Relaxed structures from a DFT study of these cases:
- the reaction YCl3* + THF(g) → YCl3(THF)* at a top Y atom (originally bonded to 5 O) on bare bixbyite Y2O3(111)
- the reaction YCl3(THF)* + 3 H* (on O) → Y vacancy holding 3 H + YCl3(THF)(g) at a top Y atom (originally bonded to 5 O) on bare bixbyite Y2O3(111)
- the reaction Y* + 3 HCl(g) + THF(g) → Y vacancy holding 3 H + YCl3(THF)(g) at a top Y atom (originally bonded to 5 O) on bare bixbyite Y2O3(111)
- the etch reaction 1/2 Y2O3(s) + 3 HCl(g) + THF(g) → YCl3(THF)(g) + 1.5 H2O(g) of bulk Y2O3 (Ia-3)
- a top Y atom (originally bonded to 5 O) carrying 3 Cl (the surface has 3 H on its O atoms) on bare bixbyite Y2O3(111)
- a top Y atom (originally bonded to 5 O) carrying 3 Cl and 1 THF (the surface has 3 H on its O atoms) on bare bixbyite Y2O3(111)

They can include metastable forms and reference structures, such as a clean host or a free molecule. Learned potentials proposed many of the starting structures, and made any amorphous part.

A slab (C4Cl3H11O73Y48), relaxed in r2SCAN+rVV10 with the first 40 atoms held:
139
Lattice="14.9658 0 0 -7.4829 12.9608 0 0 0 27.5" pbc="T T F"
O -0.028 6.558 6
O -1.793 9.699 6
O 1.81 9.658 6
O 3.585 6.307 6.317
O -3.818 6.697 6.316
O 0.222 12.912 6.317
O 9.199 3.11 6.449
O 7.665 6.412 6.45
O 10.955 0.029 6.457
O 5.573 3.434 6.451
O 2.027 3.454 6.459
O 9.457 9.473 6.458
Y -0.003 8.639 6.75
Y 7.278 2.026 6.811
Y 9.565 5.29 6.811
Y 5.596 5.64 6.811
Y -1.866 5.791 6.893
Y 3.394 8.45 6.894
Y -1.538 11.675 6.894
Y 11.103 2.109 7.04
Y 3.754 2.286 7.041
Y 1.62 5.534 7.039
Y 7.582 8.562 7.041
Y -3.504 8.785 7.039
Y 1.873 11.597 7.039
Y 0.318 2.337 7.259
Y -5.621 11.512 7.259
Y 5.294 12.068 7.259
O 1.976 0.774 7.368
O 13.301 1.325 7.368
O 7.161 10.857 7.368
O 5.379 0.816 7.641
O 11.563 4.25 7.64
O 5.496 7.889 7.642
O -0.355 4.382 7.806
O 3.86 10.463 7.805
O -3.515 11.071 7.805
O -1.696 7.598 8.076
O 1.743 7.694 8.076
O -0.058 10.624 8.076
O 7.572 2.274 8.994
O 5.67 5.261 8.974
O 9.207 5.391 8.973
O 10.981 1.919 9.227
O 3.656 2.469 9.219
O 7.815 8.567 9.203
O -4.052 8.648 9.341
O 1.992 5.131 9.359
O -5.807 11.673 9.44
O 2.042 12.165 9.376
O 5.518 12.158 9.438
O 0.262 2.095 9.463
Y 5.633 1.296 9.841
Y 10.995 4.163 9.809
Y 5.814 7.442 9.82
Y 7.171 10.662 9.811
Y 2.138 0.911 9.861
Y 13.086 1.388 9.887
Y -0.013 4.338 9.999
Y 7.487 4.323 9.992
Y -3.758 10.784 9.987
Y 3.726 10.781 9.988
Y 3.924 4.48 10.187
Y 1.817 7.282 10.239
Y 9.379 7.306 10.198
Y -2.114 7.747 10.193
Y 0.298 10.939 10.207
Y 9.114 1.195 10.314
O -0.295 6.503 10.648
O 1.986 9.492 10.597
O -1.729 9.933 10.56
O 12.939 3.508 10.676
O 5.465 9.447 10.651
O -3.44 12.935 10.667
O 11.337 6.167 10.788
O 7.226 0.076 10.926
O 3.929 6.697 10.862
O 7.396 6.362 11.03
O 5.807 3.224 11.09
O 9.247 3.408 11.138
O 7.544 10.99 11.939
O 1.798 1.141 12.033
O 13.008 0.993 12.076
O 3.718 11.113 12.148
O 0.305 4.198 12.219
O -4.009 10.559 12.218
O 3.418 4.235 12.339
O 9.573 7.866 12.353
O 9.524 0.979 12.523
O 0.214 10.628 12.521
O 1.616 7.436 12.57
O -1.966 7.844 12.698
Y -1.895 10.069 12.741
Y -1.554 3.109 12.916
Y -0.269 6.288 12.876
Y 11.223 6.403 12.939
Y 2.201 9.642 12.878
Y 5.624 9.937 12.948
Y -3.992 12.742 12.914
Y 3.66 6.516 13.093
Y 9.003 9.936 13.141
Y 5.322 3.501 13.156
Y 7.662 6.644 13.171
Y 0.148 12.722 13.245
Y 1.769 2.974 13.295
Y 9.238 3.096 13.346
Y 3.931 12.855 13.35
Y 7.44 12.952 13.271
O 9.384 5.256 13.442
O -2.092 5.13 13.512
O 5.724 5.553 13.544
O 4.02 8.568 13.532
O -1.965 12.152 13.462
O 7.278 8.687 13.727
O 7.176 2.29 13.789
O -0.027 2.057 14.03
O 5.717 11.843 14.039
O -5.702 11.927 14.015
O 3.824 1.955 14.085
O 2.147 11.592 14.285
H 7.159 1.909 14.697
Cl 11.439 2.324 14.772
Cl 1.774 5.323 14.923
H 4.041 1.644 14.972
H 1.881 11.704 15.205
O 8.868 3.895 15.821
H 10.749 4.764 15.816
Cl 7.524 0.204 15.932
H 9.387 5.887 16.065
C 9.79 4.898 16.318
H 7.106 3.231 16.68
C 8.16 3.315 16.952
H 8.551 2.313 17.13
C 9.849 4.696 17.819
H 10.561 3.903 18.064
C 8.423 4.245 18.119
H 7.741 5.098 18.102
H 10.143 5.603 18.346
H 8.319 3.737 19.077

A slab (C4Cl3H11O73Y48), relaxed in r2SCAN+rVV10 with the first 40 atoms held:
139
Lattice="14.9658 0 0 -7.4829 12.9608 0 0 0 27.5" pbc="T T F"
O -0.028 6.558 6
O -1.793 9.699 6
O 1.81 9.658 6
O 3.585 6.307 6.317
O -3.818 6.697 6.316
O 0.222 12.912 6.317
O 9.199 3.11 6.449
O 7.665 6.412 6.45
O 10.955 0.029 6.457
O 5.573 3.434 6.451
O 2.027 3.454 6.459
O 9.457 9.473 6.458
Y -0.003 8.639 6.75
Y 7.278 2.026 6.811
Y 9.565 5.29 6.811
Y 5.596 5.64 6.811
Y -1.866 5.791 6.893
Y 3.394 8.45 6.894
Y -1.538 11.675 6.894
Y 11.103 2.109 7.04
Y 3.754 2.286 7.041
Y 1.62 5.534 7.039
Y 7.582 8.562 7.041
Y -3.504 8.785 7.039
Y 1.873 11.597 7.039
Y 0.318 2.337 7.259
Y -5.621 11.512 7.259
Y 5.294 12.068 7.259
O 1.976 0.774 7.368
O 13.301 1.325 7.368
O 7.161 10.857 7.368
O 5.379 0.816 7.641
O 11.563 4.25 7.64
O 5.496 7.889 7.642
O -0.355 4.382 7.806
O 3.86 10.463 7.805
O -3.515 11.071 7.805
O -1.696 7.598 8.076
O 1.743 7.694 8.076
O -0.058 10.624 8.076
O 7.572 2.272 8.993
O 5.669 5.265 8.971
O 9.207 5.392 8.972
O 10.98 1.92 9.228
O 3.652 2.467 9.218
O 7.816 8.566 9.204
O -4.051 8.648 9.342
O 1.988 5.133 9.356
O -5.805 11.672 9.441
O 2.043 12.163 9.375
O 5.52 12.158 9.438
O 0.262 2.094 9.465
Y 5.633 1.297 9.841
Y 10.994 4.163 9.809
Y 5.816 7.444 9.82
Y 7.173 10.662 9.811
Y 2.139 0.909 9.865
Y 13.085 1.388 9.889
Y -0.014 4.338 9.999
Y 7.482 4.324 9.985
Y -3.755 10.784 9.989
Y 3.729 10.782 9.989
Y 3.922 4.482 10.178
Y 1.817 7.283 10.237
Y 9.381 7.304 10.2
Y -2.115 7.745 10.195
Y 0.298 10.936 10.206
Y 9.113 1.192 10.311
O -0.294 6.504 10.648
O 1.989 9.492 10.597
O -1.728 9.93 10.561
O 12.938 3.509 10.677
O 5.467 9.448 10.652
O -3.436 12.935 10.675
O 11.335 6.163 10.793
O 7.225 0.071 10.924
O 3.929 6.698 10.858
O 7.399 6.359 11.033
O 5.795 3.233 11.072
O 9.237 3.415 11.138
O 7.547 10.988 11.94
O 1.801 1.137 12.038
O 13.008 0.993 12.078
O 3.721 11.115 12.149
O 0.305 4.197 12.218
O -4.004 10.559 12.221
O 3.41 4.236 12.327
O 9.576 7.859 12.358
O 9.532 0.974 12.512
O 0.215 10.623 12.517
O 1.622 7.434 12.572
O -1.963 7.841 12.698
Y -1.89 10.063 12.744
Y -1.557 3.111 12.917
Y -0.265 6.288 12.876
Y 2.204 9.642 12.878
Y 5.627 9.939 12.949
Y -3.984 12.739 12.925
Y 11.228 6.393 12.951
Y 5.306 3.502 13.139
Y 3.662 6.518 13.089
Y 9.006 9.935 13.142
Y 7.673 6.644 13.175
Y 0.151 12.721 13.242
Y 1.767 2.972 13.293
Y 9.2 3.09 13.332
Y 7.441 12.951 13.272
Y 3.929 12.858 13.353
O -2.078 5.134 13.511
O 9.396 5.255 13.489
O 5.728 5.55 13.545
O 4.023 8.569 13.532
O -1.958 12.14 13.5
O 7.133 2.226 13.655
O 7.281 8.685 13.728
O -0.03 2.056 14.03
O 5.718 11.845 14.04
O -5.699 11.925 14.017
O 3.819 1.958 14.086
O 2.146 11.582 14.281
H 7.153 1.9 14.586
Cl 11.402 2.356 14.759
Cl 1.803 5.313 14.929
H 4.033 1.663 14.979
H 1.897 11.718 15.204
O 8.412 3.784 15.709
H 6.425 4.398 15.792
Cl 7.693 0.37 15.924
H 9.199 5.633 16.249
H 10.328 4.254 16.275
H 6.785 2.741 16.412
C 7.12 3.779 16.374
C 9.314 4.571 16.51
C 7.348 4.352 17.778
H 6.999 5.385 17.833
C 8.869 4.298 17.929
H 9.195 3.3 18.228
H 6.822 3.775 18.537
H 9.254 5.026 18.642

A slab (C4Cl3H11O73Y48), relaxed in r2SCAN+rVV10 with the first 40 atoms held:
139
Lattice="14.9658 0 0 -7.4829 12.9608 0 0 0 27.5" pbc="T T F"
O -0.028 6.558 6
O -1.793 9.699 6
O 1.81 9.658 6
O 3.585 6.307 6.317
O -3.818 6.697 6.316
O 0.222 12.912 6.317
O 9.199 3.11 6.449
O 7.665 6.412 6.45
O 10.955 0.029 6.457
O 5.573 3.434 6.451
O 2.027 3.454 6.459
O 9.457 9.473 6.458
Y -0.003 8.639 6.75
Y 7.278 2.026 6.811
Y 9.565 5.29 6.811
Y 5.596 5.64 6.811
Y -1.866 5.791 6.893
Y 3.394 8.45 6.894
Y -1.538 11.675 6.894
Y 11.103 2.109 7.04
Y 3.754 2.286 7.041
Y 1.62 5.534 7.039
Y 7.582 8.562 7.041
Y -3.504 8.785 7.039
Y 1.873 11.597 7.039
Y 0.318 2.337 7.259
Y -5.621 11.512 7.259
Y 5.294 12.068 7.259
O 1.976 0.774 7.368
O 13.301 1.325 7.368
O 7.161 10.857 7.368
O 5.379 0.816 7.641
O 11.563 4.25 7.64
O 5.496 7.889 7.642
O -0.355 4.382 7.806
O 3.86 10.463 7.805
O -3.515 11.071 7.805
O -1.696 7.598 8.076
O 1.743 7.694 8.076
O -0.058 10.624 8.076
O 7.525 2.278 8.972
O 5.651 5.283 8.976
O 9.216 5.422 8.963
O 11.022 1.901 9.213
O 3.625 2.486 9.219
O 7.832 8.573 9.198
O 2.034 12.135 9.341
O 1.985 5.144 9.371
O -4.047 8.657 9.356
O -5.788 11.65 9.436
O 5.52 12.156 9.449
O 0.276 2.102 9.458
Y 2.143 0.885 9.804
Y 5.624 1.338 9.849
Y 10.97 4.141 9.836
Y 5.852 7.442 9.804
Y 7.177 10.66 9.815
Y 13.1 1.39 9.901
Y -0.005 4.325 9.999
Y 7.494 4.317 10.016
Y -3.738 10.793 9.998
Y 3.729 10.779 9.998
Y 9.139 1.218 10.25
Y 3.94 4.493 10.213
Y 1.803 7.29 10.211
Y 9.378 7.293 10.208
Y -2.158 7.737 10.18
Y 0.307 10.961 10.208
O -0.309 6.527 10.623
O 1.97 9.484 10.646
O -1.706 9.908 10.587
O -2.002 3.509 10.705
O 5.485 9.442 10.651
O -3.435 12.933 10.679
O 11.325 6.142 10.844
O 3.916 6.768 10.792
O 7.191 0.089 10.942
O 9.224 3.386 10.999
O 7.448 6.383 11.037
O 5.728 3.258 11.055
O 7.587 10.968 11.942
O 1.71 1.039 11.953
O 13.084 1 12.1
O 3.77 11.063 12.164
O 9.661 0.648 12.274
H 8.076 2.749 12.348
O 0.347 4.241 12.251
O -3.909 10.585 12.268
O 3.382 4.389 12.42
O 9.604 7.821 12.395
O 0.214 10.703 12.55
O 1.602 7.382 12.724
O -2.019 7.853 12.717
Y -1.852 10.02 12.748
Y -0.325 6.315 12.787
Y -1.504 3.117 12.944
Y 2.217 9.664 12.911
Y -4.017 12.848 12.918
Y 11.189 6.33 13.005
Y 3.787 6.586 12.962
Y 5.656 9.941 12.956
Y 9.052 9.936 13.144
O 7.569 2.51 13.164
Y 1.902 2.839 13.15
Y 5.364 3.467 13.216
Y 7.664 6.665 13.217
Y 0.39 12.873 13.15
O 5.723 5.661 13.323
Y 3.979 12.865 13.301
Y 7.457 12.946 13.28
O -2.054 5.145 13.563
O 4.026 8.62 13.581
O 3.871 1.921 13.682
O 7.323 8.707 13.758
O -1.9 12.151 13.832
O 9.346 5.315 13.941
O 0.066 2.076 14.033
O 5.755 11.831 14.048
O -5.669 11.936 14.011
O 2.173 11.607 14.307
Y 8.903 3.404 14.723
H -1.909 12.484 14.738
Cl 11.414 2.316 14.783
H 2.012 11.73 15.247
Cl 8.086 0.859 15.762
Cl 6.544 4.012 15.792
O 9.626 3.954 16.926
H 8.559 5.709 16.919
H 9.986 2.002 17.473
C 9.15 5.129 17.625
H 10.029 5.704 17.933
C 9.88 2.97 17.957
H 7.849 2.52 18.448
H 10.817 3.241 18.457
H 7.285 4.77 18.689
C 8.352 4.606 18.827
C 8.674 3.097 18.868
H 8.664 5.113 19.741
H 8.881 2.735 19.875

A slab (C4Cl3H11O73Y48), relaxed in r2SCAN+rVV10 with the first 40 atoms held:
139
Lattice="14.9658 0 0 -7.4829 12.9608 0 0 0 27.5" pbc="T T F"
O -0.028 6.558 6
O -1.793 9.699 6
O 1.81 9.658 6
O 3.585 6.307 6.317
O -3.818 6.697 6.316
O 0.222 12.912 6.317
O 9.199 3.11 6.449
O 7.665 6.412 6.45
O 10.955 0.029 6.457
O 5.573 3.434 6.451
O 2.027 3.454 6.459
O 9.457 9.473 6.458
Y -0.003 8.639 6.75
Y 7.278 2.026 6.811
Y 9.565 5.29 6.811
Y 5.596 5.64 6.811
Y -1.866 5.791 6.893
Y 3.394 8.45 6.894
Y -1.538 11.675 6.894
Y 11.103 2.109 7.04
Y 3.754 2.286 7.041
Y 1.62 5.534 7.039
Y 7.582 8.562 7.041
Y -3.504 8.785 7.039
Y 1.873 11.597 7.039
Y 0.318 2.337 7.259
Y -5.621 11.512 7.259
Y 5.294 12.068 7.259
O 1.976 0.774 7.368
O 13.301 1.325 7.368
O 7.161 10.857 7.368
O 5.379 0.816 7.641
O 11.563 4.25 7.64
O 5.496 7.889 7.642
O -0.355 4.382 7.806
O 3.86 10.463 7.805
O -3.515 11.071 7.805
O -1.696 7.598 8.076
O 1.743 7.694 8.076
O -0.058 10.624 8.076
O 7.551 2.309 8.975
O 5.641 5.277 8.977
O 9.212 5.364 8.978
O 11.003 1.931 9.22
O 3.616 2.487 9.21
O 7.827 8.568 9.198
O -4.056 8.649 9.347
O 2.048 12.122 9.327
O 1.979 5.14 9.375
O -5.799 11.661 9.435
O 5.518 12.157 9.446
O 0.267 2.1 9.467
Y 2.143 0.894 9.823
Y 5.625 1.322 9.836
Y 11.031 4.164 9.797
Y 5.839 7.452 9.81
Y 7.177 10.664 9.816
Y 13.094 1.383 9.909
Y -0.002 4.331 10.002
Y 7.418 4.335 9.983
Y -3.742 10.792 9.992
Y 3.731 10.767 10.003
Y 9.123 1.131 10.228
Y 3.919 4.474 10.232
Y 1.8 7.292 10.221
Y 9.376 7.283 10.201
Y -2.161 7.764 10.204
Y 0.3 10.944 10.22
O -0.315 6.53 10.621
O 1.986 9.471 10.64
O -1.717 9.932 10.573
O -2.005 3.521 10.695
O 5.487 9.442 10.654
O -3.446 12.939 10.662
O 11.317 6.137 10.839
O 3.913 6.743 10.805
O 7.189 0.078 10.85
O 5.715 3.255 11.029
O 7.438 6.369 11.013
O 9.258 3.424 11.081
O 7.569 10.998 11.942
O 1.8 1.126 11.995
H 8.951 3.117 11.955
O 13.079 1.013 12.094
O 9.62 0.664 12.244
O -3.967 10.571 12.23
O 3.765 11.07 12.161
O 0.333 4.246 12.262
O 3.407 4.318 12.446
O 9.581 7.815 12.375
O 0.242 10.704 12.521
O 1.605 7.361 12.722
O -2.039 7.866 12.698
Y -0.36 6.354 12.79
Y -1.837 10.126 12.763
Y 2.206 9.685 12.92
Y -3.948 12.747 12.914
Y -1.544 3.124 12.95
Y 11.165 6.327 13.015
Y 3.778 6.576 12.974
Y 5.642 9.961 12.968
Y 9.036 9.945 13.14
Y 7.696 0.004 13.175
Y 1.826 2.892 13.18
Y 5.504 3.506 13.213
Y 7.679 6.678 13.202
O 7.479 2.486 13.274
O 5.747 5.653 13.299
Y 3.908 12.879 13.309
Y 7.44 12.951 13.29
O -1.915 12.221 13.505
O -2.066 5.157 13.554
O 4.031 8.604 13.566
O 7.311 8.719 13.753
O 9.298 5.286 13.894
O 3.86 1.959 14.021
O 0.029 2.09 14.047
O -5.673 11.937 14.009
O 5.734 11.861 14.044
O 2.175 11.595 14.31
Cl 11.345 2.381 14.703
Y 8.735 3.342 14.745
H 4.147 1.698 14.904
H 1.993 11.751 15.241
Cl 8.239 0.843 15.856
Cl 6.355 3.971 15.877
O 9.525 4.002 16.945
H 8.371 5.7 16.936
H 10.036 2.1 17.532
C 9.015 5.165 17.632
H 9.869 5.794 17.902
C 9.887 3.074 17.992
H 10.823 3.421 18.445
H 7.917 2.5 18.592
H 7.204 4.716 18.751
C 8.282 4.631 18.871
C 8.714 3.15 18.952
H 8.575 5.191 19.76
H 8.987 2.843 19.962

A slab (C4Cl3H11O73Y48), relaxed in r2SCAN+rVV10 with the first 40 atoms held:
139
Lattice="14.9658 0 0 -7.4829 12.9608 0 0 0 27.5" pbc="T T F"
O -0.028 6.558 6
O -1.793 9.699 6
O 1.81 9.658 6
O 3.585 6.307 6.317
O -3.818 6.697 6.316
O 0.222 12.912 6.317
O 9.199 3.11 6.449
O 7.665 6.412 6.45
O 10.955 0.029 6.457
O 5.573 3.434 6.451
O 2.027 3.454 6.459
O 9.457 9.473 6.458
Y -0.003 8.639 6.75
Y 7.278 2.026 6.811
Y 9.565 5.29 6.811
Y 5.596 5.64 6.811
Y -1.866 5.791 6.893
Y 3.394 8.45 6.894
Y -1.538 11.675 6.894
Y 11.103 2.109 7.04
Y 3.754 2.286 7.041
Y 1.62 5.534 7.039
Y 7.582 8.562 7.041
Y -3.504 8.785 7.039
Y 1.873 11.597 7.039
Y 0.318 2.337 7.259
Y -5.621 11.512 7.259
Y 5.294 12.068 7.259
O 1.976 0.774 7.368
O 13.301 1.325 7.368
O 7.161 10.857 7.368
O 5.379 0.816 7.641
O 11.563 4.25 7.64
O 5.496 7.889 7.642
O -0.355 4.382 7.806
O 3.86 10.463 7.805
O -3.515 11.071 7.805
O -1.696 7.598 8.076
O 1.743 7.694 8.076
O -0.058 10.624 8.076
O 7.599 2.242 9.045
O 5.677 5.258 8.971
O 9.197 5.377 8.989
O 3.634 2.468 9.214
O 7.81 8.569 9.214
O 10.974 1.933 9.256
O 2.019 5.131 9.332
O -4.07 8.622 9.335
O 0.271 2.083 9.449
O -5.817 11.658 9.421
O 2.017 12.178 9.425
O 5.517 12.156 9.455
Y 2.14 0.859 9.816
Y 11.077 4.228 9.812
Y 5.831 7.471 9.802
Y 5.601 1.293 9.851
Y 13.083 1.39 9.899
Y 7.191 10.659 9.868
Y 0.032 4.305 9.981
Y 7.425 4.336 10.047
Y -3.764 10.771 9.989
Y 3.719 10.79 10.002
Y 3.932 4.478 10.192
Y 1.831 7.272 10.197
Y 9.372 7.271 10.228
Y -2.122 7.751 10.173
Y 0.248 10.886 10.227
Y 9.111 1.196 10.375
O -0.247 6.488 10.551
O 1.968 9.466 10.626
O -1.766 9.932 10.576
O -1.967 3.517 10.68
O 5.44 9.461 10.676
O -3.431 12.925 10.663
O 3.943 6.747 10.803
O 11.351 6.192 10.863
O 7.229 0.041 10.996
O 5.713 3.21 11.03
O 7.326 6.352 11.04
O 9.383 3.457 11.092
O 1.672 0.981 11.945
H 8.828 3.747 11.888
O 7.575 10.91 12.003
O 12.93 1.026 12.096
O -4.088 10.528 12.138
O 0.376 4.202 12.217
O 3.619 11.18 12.156
O 3.414 4.397 12.372
O 9.47 7.61 12.389
O -1.824 7.8 12.491
O 0.143 10.516 12.554
Y -0.268 6.276 12.726
O 1.636 7.359 12.704
O 9.338 1.111 12.778
Y -2.079 9.97 12.847
Y -1.494 3.126 12.937
Y 2.17 9.636 12.889
O 7.769 4.044 12.973
Y 3.765 6.594 12.988
Y 5.668 9.929 12.966
Y -3.969 12.784 12.968
Y 1.916 2.794 13.108
Y -3.587 6.695 13.104
Y 5.392 3.51 13.165
Y 7.561 6.497 13.223
Y 0.054 12.574 13.188
Y 9.131 9.787 13.29
Y 7.496 12.879 13.289
Y 3.943 12.889 13.359
O -2.044 5.177 13.522
O 3.873 1.941 13.607
O 3.993 8.653 13.564
O -1.986 12.02 13.586
O 5.572 5.642 13.736
O 7.241 8.592 13.707
O 0.069 2.044 13.996
Y 9.027 2.831 14.11
O -5.686 11.875 14.051
O 5.678 11.851 14.051
O -3.723 8.797 14.31
O 1.998 11.645 14.378
Cl 6.805 1.655 14.934
Cl 11.59 2.285 14.896
Cl 9.657 5.565 14.95
H -3.655 8.809 15.269
H 1.99 11.523 15.331
H 7.337 4.395 16.281
O 8.92 3.079 16.59
C 7.757 3.8 17.095
H 10.731 3.939 17.127
H 7.019 3.06 17.414
C 10.016 3.223 17.538
H 10.497 2.252 17.635
H 8.688 5.572 17.884
C 8.269 4.634 18.251
C 9.373 3.739 18.809
H 7.481 4.858 18.971
H 8.943 2.916 19.386
H 10.085 4.27 19.44

A slab (C4Cl3H11O73Y48), relaxed in r2SCAN+rVV10 with the first 40 atoms held:
139
Lattice="14.9658 0 0 -7.4829 12.9608 0 0 0 27.5" pbc="T T F"
O -0.028 6.558 6
O -1.793 9.699 6
O 1.81 9.658 6
O 3.585 6.307 6.317
O -3.818 6.697 6.316
O 0.222 12.912 6.317
O 9.199 3.11 6.449
O 7.665 6.412 6.45
O 10.955 0.029 6.457
O 5.573 3.434 6.451
O 2.027 3.454 6.459
O 9.457 9.473 6.458
Y -0.003 8.639 6.75
Y 7.278 2.026 6.811
Y 9.565 5.29 6.811
Y 5.596 5.64 6.811
Y -1.866 5.791 6.893
Y 3.394 8.45 6.894
Y -1.538 11.675 6.894
Y 11.103 2.109 7.04
Y 3.754 2.286 7.041
Y 1.62 5.534 7.039
Y 7.582 8.562 7.041
Y -3.504 8.785 7.039
Y 1.873 11.597 7.039
Y 0.318 2.337 7.259
Y -5.621 11.512 7.259
Y 5.294 12.068 7.259
O 1.976 0.774 7.368
O 13.301 1.325 7.368
O 7.161 10.857 7.368
O 5.379 0.816 7.641
O 11.563 4.25 7.64
O 5.496 7.889 7.642
O -0.355 4.382 7.806
O 3.86 10.463 7.805
O -3.515 11.071 7.805
O -1.696 7.598 8.076
O 1.743 7.694 8.076
O -0.058 10.624 8.076
O 7.524 2.305 8.954
O 5.658 5.273 8.969
O 9.199 5.424 8.958
O 11.031 1.908 9.206
O 3.624 2.476 9.213
O 7.815 8.582 9.21
O 2.057 12.128 9.334
O 1.999 5.114 9.369
O -4.055 8.664 9.361
O 0.278 2.11 9.473
O -5.792 11.647 9.45
O 5.503 12.16 9.468
Y 2.142 0.879 9.823
Y 5.612 1.337 9.803
Y 10.964 4.146 9.823
Y 5.852 7.451 9.8
Y 7.165 10.67 9.829
Y 13.107 1.405 9.885
Y 7.496 4.32 9.996
Y -0.015 4.37 10.013
Y -3.698 10.78 10.023
Y 3.706 10.784 10.054
Y 9.147 1.211 10.211
Y 3.958 4.466 10.201
Y 1.831 7.231 10.207
Y 9.373 7.298 10.198
Y -2.155 7.756 10.206
Y 0.32 10.959 10.195
O -0.301 6.558 10.647
O 1.958 9.429 10.641
O -1.658 9.929 10.633
O -2.004 3.533 10.701
O 5.449 9.454 10.691
O -3.435 12.934 10.677
O 7.177 0.114 10.802
O 11.288 6.129 10.805
O 3.987 6.704 10.797
O 9.22 3.386 11.008
O 5.739 3.247 11.056
O 7.419 6.37 11.054
O 1.796 1.09 11.997
O 7.54 11 11.957
O 13.069 1.032 12.091
O 9.62 0.651 12.229
H 8.143 2.754 12.258
O 0.375 4.28 12.269
O -3.928 10.525 12.274
O 3.608 11.047 12.307
O 9.559 7.79 12.398
O 3.477 4.297 12.455
O 1.755 7.196 12.527
O -2.158 7.829 12.541
O 0.365 10.867 12.503
Y -1.48 3.198 12.915
Y -0.347 6.516 12.875
Y 2.05 9.429 12.883
Y -1.701 10.039 12.856
Y -3.945 12.688 12.914
Y 7.589 0.012 12.988
Y 11.201 6.341 12.951
Y 3.848 6.544 12.954
Y 5.567 9.962 12.998
O 7.6 2.52 13.067
Y 1.836 2.885 13.146
Y 9.02 9.93 13.125
Y 11.434 0.015 13.241
Y 5.458 3.502 13.205
Y 7.696 6.673 13.219
Y 7.447 12.948 13.29
O 5.796 5.583 13.495
O -1.902 12.187 13.523
O -2.015 5.213 13.584
O 3.966 8.574 13.614
O 7.265 8.705 13.733
O 9.348 5.257 13.946
O 3.866 1.928 14.006
O 0.055 2.094 14.031
O -5.689 11.91 14.014
O 5.699 11.888 14.039
O -0.022 8.639 14.111
Y 9.018 3.304 14.588
Cl 11.577 2.436 14.751
H 4.158 1.68 14.892
H -0.001 8.695 15.07
Cl 9.143 0.198 15.279
Cl 6.574 3.186 15.78
H 11.225 4.774 16.33
O 9.548 3.704 16.855
C 10.727 4.451 17.245
H 10.942 1.465 17.626
H 8.597 2.022 17.561
H 12.492 3.22 17.598
H 10.39 5.326 17.808
C 9.282 2.778 17.938
C 11.568 3.496 18.104
C 10.66 2.267 18.309
H 8.805 3.337 18.75
H 11.826 3.968 19.052
H 10.694 1.883 19.328
